crystal & symmetry & case & functional & result \\
\hline
Mg2GeO4 & Fd-3m & Si substituting for O, 1 in 32 & SOGGA & total magnetic moment per cell 1.998 μB; largest single-site spin moment (m_max) 0.517 μB \\
Mo1 Nb1 S2 Se2 & Imm2, #44 & N(S) (next to 3 Nb), 1 of 8 replaced & rVV10 & DOS within ~0.4 eV of EF 0.321 states/eV per atom \\